Computed values

Task: estimate the r²SCAN on HSE06 geometries result for the complex formed by interstitial hydrogen and interstitial hydrogen in cubic BN (charge +1, spin 1/2, about C3v symmetry, nucleus: H with 1 B at 1.31 Å, part of the defect and with the most spin) (remark: this charge is never the stable one).
Answer: ¹H isotropic hyperfine coupling constant 861 MHz, axial component b of the ¹H hyperfine tensor (with A∥ = a + 2b) 29.0 MHz and spin density integrated over the atom's Voronoi cell 0.323 electrons

Q: What does r²SCAN on HSE06 geometries give for the complex formed by interstitial hydrogen and germanium at the aluminum position in 2H-AlN (charge -1, spin 1/2, about Cs symmetry, nucleus: H with 1 Ge at 1.66 Å and 2 Al at 1.85 Å, part of the defect, 1.66 Å from the atom with the most spin) (remark: this charge is never the stable one)?
A: The ¹H isotropic hyperfine coupling constant is 0.96 MHz, the axial component b of the ¹H hyperfine tensor (with A∥ = a + 2b) is 2.55 MHz and the spin density integrated over the atom's Voronoi cell is 0.005 electrons.